Simulation summary

According to DFT-HSE06, orthorhombic CrSrO4 (Pnma, No. 62) has an onset of strong absorption (10 per μm) of 4.150 eV, a reflectance at 589 nm of 13.31 %, a refractive index at 589 nm of 2.149, an extinction coefficient at 589 nm of 0.000, a refractive index at 193 nm of 2.335 and an extinction coefficient at 193 nm of 1.171. Experimentally, CrSrO4 (P21/c) has a refractive index of 2.01.
At the DFT-HSE06 level, Ga2Al3P5 (Cm) shows an onset of strong absorption (10 per μm) of 3.839 eV, a reflectance at 589 nm of 24.99 %, a refractive index at 589 nm of 2.999, an extinction coefficient at 589 nm of 0.000, a refractive index at 193 nm of 2.272 and an extinction coefficient at 193 nm of 3.083.
According to DFT-PBEsol, Al7N3Sb2As2 (P1) has an onset of strong absorption (10 per μm) of 1.504 eV, a reflectance at 589 nm of 41.62 %, a refractive index at 589 nm of 4.297, an extinction coefficient at 589 nm of 1.177, a refractive index at 193 nm of 1.552 and an extinction coefficient at 193 nm of 2.279.
According to rev-vdW-DF2, trigonal Sn4HfS4Se6 (P3m1, No. 156) (+2% biaxial strain in the (0001) plane, other dimensions held) has an onset of strong absorption (10 per μm) of 1.561 eV, a reflectance at 589 nm of 36.40 %, a refractive index at 589 nm of 3.711, an extinction coefficient at 589 nm of 1.070, a refractive index at 193 nm of 1.307 and an extinction coefficient at 193 nm of 2.352.
At the DFT-PBEsol level, SrGeP2O8 (C2/m) (+1.2% biaxial strain in the (001) plane) shows an onset of strong absorption (10 per μm) of 5.291 eV, a reflectance at 589 nm of 8.048 %, a refractive index at 589 nm of 1.792, an extinction coefficient at 589 nm of 0.000, a refractive index at 193 nm of 1.910 and an extinction coefficient at 193 nm of 0.327.
According to DFT-HSE06, trigonal SiC (P3m1, No. 156) (+2% uniaxial strain along [1-100]) has an onset of strong absorption (10 per μm) of 5.698 eV, a reflectance at 589 nm of 18.52 %, a refractive index at 589 nm of 2.511, an extinction coefficient at 589 nm of 0.000, a refractive index at 193 nm of 3.659 and an extinction coefficient at 193 nm of 0.548. As measured, unstrained SiC (phase not stated) has a refractive index of 2.7.
At the DFT-PBEsol level, CaSn2S3 (P-3m1) shows an onset of strong absorption (10 per μm) of 1.780 eV, a reflectance at 589 nm of 41.81 %, a refractive index at 589 nm of 4.495, an extinction coefficient at 589 nm of 0.840, a refractive index at 193 nm of 1.073 and an extinction coefficient at 193 nm of 1.946.
According to DFT-PBEsol, YLuAl2O6 (P-3m1) has an onset of strong absorption (10 per μm) of 5.139 eV, a reflectance at 589 nm of 11.74 %, a refractive index at 589 nm of 2.042, an extinction coefficient at 589 nm of 0.000, a refractive index at 193 nm of 2.598 and an extinction coefficient at 193 nm of 0.793.
At the DFT-PBEsol level, tetragonal In2Ca3O6 (I4/mmm, No. 139) shows an onset of strong absorption (10 per μm) of 3.753 eV, a reflectance at 589 nm of 16.63 %, a refractive index at 589 nm of 2.352, an extinction coefficient at 589 nm of 0.221, a refractive index at 193 nm of 2.205 and an extinction coefficient at 193 nm of 1.339.
According to DFT-r2SCAN, CuGaO2 (Pna21) (-1.6% uniaxial strain along [001]) has an onset of strong absorption (10 per μm) of 2.342 eV, a reflectance at 589 nm of 16.11 %, a refractive index at 589 nm of 2.251, an extinction coefficient at 589 nm of 0.405, a refractive index at 193 nm of 1.904 and an extinction coefficient at 193 nm of 0.699.
At the r²SCAN+D3(BJ) level, InGaCl6 (C2) shows an onset of strong absorption (10 per μm) of 4.766 eV, a reflectance at 589 nm of 10.15 %, a refractive index at 589 nm of 1.935, an extinction coefficient at 589 nm of 0.000, a refractive index at 193 nm of 2.234 and an extinction coefficient at 193 nm of 0.563.
According to r²SCAN0, monoclinic MgCa3O12 (C2, No. 5) has an onset of strong absorption (10 per μm) of 6.711 eV, a reflectance at 589 nm of 6.212 %, a refractive index at 589 nm of 1.664, an extinction coefficient at 589 nm of 0.000, a refractive index at 193 nm of 1.946 and an extinction coefficient at 193 nm of 0.054.
At the DFT-r2SCAN level, tetragonal ordered Cd0.5Zn0.5Te (P-4m2, No. 115) (+1% uniaxial strain along [110]) shows an onset of strong absorption (10 per μm) of 2.586 eV, a reflectance at 589 nm of 27.44 %, a refractive index at 589 nm of 3.185, an extinction coefficient at 589 nm of 0.207, a refractive index at 193 nm of 1.554 and an extinction coefficient at 193 nm of 2.398.
According to DFT-r2SCAN, tetragonal Ag5F4Cl (I4/m, No. 87) has an onset of strong absorption (10 per μm) of 2.568 eV, a reflectance at 589 nm of 16.45 %, a refractive index at 589 nm of 2.353, an extinction coefficient at 589 nm of 0.150, a refractive index at 193 nm of 1.709 and an extinction coefficient at 193 nm of 0.720.
According to HSE12s, Mg2SiO4 (P-3m1) (-2.25% uniaxial strain along [1-100]) has an onset of strong absorption (10 per μm) of 8.198 eV, a reflectance at 589 nm of 5.201 %, a refractive index at 589 nm of 1.591, an extinction coefficient at 589 nm of 0.000, a refractive index at 193 nm of 1.721 and an extinction coefficient at 193 nm of 0.000. As measured, unstrained Mg2SiO4 (forsterite) has a refractive index of 1.67 (at 589 nm, single value for birefringent crystal).
At the DFT-PBEsol level, LiLuF4 (I41/a) shows an onset of strong absorption (10 per μm) of 8.219 eV, a reflectance at 589 nm of 5.091 %, a refractive index at 589 nm of 1.583, an extinction coefficient at 589 nm of 0.000, a refractive index at 193 nm of 1.756 and an extinction coefficient at 193 nm of 0.000. In the lab, it shows a refractive index of 1.46 (single crystal, at 1000 nm, in the basal plane).